First-principles data

Task: estimate the PBEsol result for SiO2 (P3121) (+3.6% biaxial strain in the (0001) plane).
Answer: lowest optical phonon at the zone centre (negative if imaginary) 98.27 cm⁻¹, mean electronic relative permittivity 2.408, long-wavelength refractive index (mean over directions) 1.552 and birefringence (extraordinary less ordinary index) -0.003
In the lab, unstrained SiO2 (quartz, P3121) shows a refractive index of 1.5418 (at 656.3 nm, 293 K) and a size of the birefringence of 0.009 (amethyst quartz). In the lab, unstrained SiO2 (α-quartz, P3121) shows an electronic permittivity of 2.4.